Computed values

formula	symmetry	theory	result
SrGaO(BO<sub>3</sub>)	Pbam, No. 55	DFT-r2SCAN	pressure derivative of the band gap 47.6 meV/GPa; theoretical band gap volume deformation potential -4.09 eV; theoretical direct band gap deformation potential ∂E<sub>g</sub>,dir/∂ln V -4.09 eV; B 86.0 GPa
C<sub>6</sub>H<sub>4</sub>Br<sub>2</sub>ClN	P2<sub>1</sub>/c, No. 14	r²SCAN+rVV10	avg. Bader charge (C) 0.09 e; avg. Bader charge (H) 0.27 e; avg. Bader charge (N) -1.23 e; avg. Bader charge (Br) -0.07 e; avg. Bader charge (Cl) -0.26 e
Sr<sub>2</sub>Ni<sub>3</sub>ZnGe<sub>4</sub>	P-4m2, No. 115	DFT-r2SCAN	avg. Bader charge (Sr) 1.35 e; avg. Bader charge (Ni) -0.39 e; avg. Bader charge (Zn) 0.10 e; avg. Bader charge (Ge) -0.41 e
CrFeRh6	P4/mmm	DFT-r2SCAN	mean atomic volume 13.5 Å3/atom
Rb2SnIBr5	I4mm	r²SCAN+rVV10	mean atomic volume 34.8 Å3/atom
GaCrAsO6	P42nm	r²SCAN+U	CBM effective mass 5.20 m_0
Tl<sub>2</sub>NpCl<sub>6</sub>	P2<sub>1</sub>/c, No. 14	r²SCAN+U	magnetisation μ<sub>0M</sub> 0.12 T
Ti3Al2	R-3m	DFT-r2SCAN	ε′(633 nm) 2.8; ε″(633 nm) 22
C<sub>10</sub>H<sub>12</sub>O<sub>3</sub>N<sub>2</sub>	P1, No. 1	r²SCAN+rVV10	energy separation ΔE to the next valence band 0.05 eV
Ti<sub>3</sub>VGa<sub>2</sub>	P-3m1, No. 164	DFT-r2SCAN	mean imaginary part of the interband dielectric function from 800 to 2500 nm 27
LaAgIn3	I4mm	DFT-r2SCAN	La 5d contribution to N(E<sub>F</sub>) in states per eV per La atom 0.49; La 4f contribution to N(E<sub>F</sub>) in states per eV per La atom 0.069; Ag 4d contribution to N(E<sub>F</sub>) in states per eV per Ag atom 0.032; In 5s contribution to N(E<sub>F</sub>) in states per eV per In atom 0.021; In 5p contribution to N(E<sub>F</sub>) in states per eV per In atom 0.18
Ca<sub>3</sub>Ni<sub>6</sub>GaB<sub>2</sub>	R-3m, No. 166	DFT-r2SCAN	avg. Bader charge (Ca) 1.29 e; avg. Bader charge (Ni) -0.44 e; avg. Bader charge (Ga) -0.56 e; avg. Bader charge (B) -0.33 e
CaSc<sub>3</sub>Pt<sub>8</sub>	R3m, No. 160	DFT-r2SCAN	ε′(633 nm) -2.4; ε″(633 nm) 33
Ta2Nb4C3S3	C2/c	DFT-r2SCAN	Ta 5d contribution to N(E<sub>F</sub>) in states per eV per Ta atom 0.61; Nb 4d contribution to N(E<sub>F</sub>) in states per eV per Nb atom 0.76; C 2p contribution to N(E<sub>F</sub>) in states per eV per C atom 0.081; S 3p contribution to N(E<sub>F</sub>) in states per eV per S atom 0.11
Sr<sub>3</sub>MgIn	Cmcm, No. 63	DFT-r2SCAN	bulk elastic modulus 20 GPa
YAlSi	P-6m2, No. 187	DFT-r2SCAN	bulk elastic modulus 89 GPa